Q: What does r²SCAN give for Ba2 Li1 Pd1 in R3m, #160 (constrained to the Ba$_2$NiLi lattice)?
A: The near-Fermi-level density of states (DOS, window half-width ≈ 0.2 eV) is 0.953 states/eV per atom and the mean carrier speed at the Fermi energy is 2.874 10⁵ m/s.

Task: estimate the r²SCAN+rVV10 result for Cu1 Ni1 Ru1 Ta1 in I$\bar{4}$m2, #119.
Answer: near-Fermi-level density of states (DOS, window half-width ≈ 0.2 eV) 0.531 states/eV per atom and mean carrier speed at the Fermi energy 4.356 10⁵ m/s

Task: estimate the HSE result for BaRuCuGe2 in I-4m2.
Answer: near-Fermi-level density of states (DOS, window half-width ≈ 0.2 eV) 0.419 states/eV per atom, shear modulus (VRH average) 29.07 GPa, Young's modulus E in the Hill approximation 75.37 GPa, elastic stiffness coefficient c$_{11}$ 110.4 GPa, elastic stiffness coefficient c$_{12}$ 40.77 GPa and elastic stiffness coefficient c$_{13}$ 52.36 GPa

Q: What does r²SCAN give for Ag2 Co3 Ni1 in C2/m, #12?
A: The near-Fermi-level density of states (DOS, window half-width ≈ 0.2 eV) is 0.774 states/eV per atom, the DOS spin polarization near E$_F$ is -63.77 % and the maximum spin magnetic moment on a single atom is 1.946 Bohr magnetons.

Task: estimate the optB88-vdW result for Ni2 Sc2 Sn1 in Immm, #71.
Answer: near-Fermi-level density of states (DOS, window half-width ≈ 0.2 eV) 0.692 states/eV per atom

Task: estimate the r²SCAN result for NiP$_2$ (nickel diphosphide) in Pnnm, #58.
Answer: near-Fermi-level density of states (DOS, window half-width ≈ 0.2 eV) 0.206 states/eV per atom, shear modulus (VRH average) 99.16 GPa, Young's modulus E in the Hill approximation 244.5 GPa, energy relative to the pyrite phase -12.15 meV/atom, polycrystalline Poisson's ratio ν (Hill average) 0.233 and speed of sound (longitudinal, polycrystalline) 7.637 km s⁻¹

Q: What does r²SCAN give for Cu1 Ir1 La1 Zn1 in R3m, #160?
A: The near-Fermi-level density of states (DOS, window half-width ≈ 0.2 eV) is 0.484 states/eV per atom, the mean carrier speed at the Fermi energy is 4.415 10⁵ m/s, the shear modulus (VRH average) is 31.04 GPa, the Young's modulus E in the Hill approximation is 83.62 GPa, the elastic stiffness coefficient c$_{11}$ is 150.1 GPa and the elastic stiffness coefficient c$_{12}$ is 72.11 GPa.

Task: estimate the GGA-PBEsol result for CePt5 in P6/mmm (remark: doubtful).
Answer: near-Fermi-level density of states (DOS, window half-width ≈ 0.2 eV) 1.621 states/eV per atom